When interstitially incorporated C close to where the SiO2 film meets the 4H-SiC(1-100) substrate (0.6 Å into the amorphous SiO2 from interface 2, bonded to 1 O + 1 Si at charge +2, bonded to 3 Si at charge -2) is calculated with r2SCAN (remark: one site in one model; the same calculation in HSE06 missed its lab check), the effective correlation energy U_eff at charge state +1 is 1.19 eV.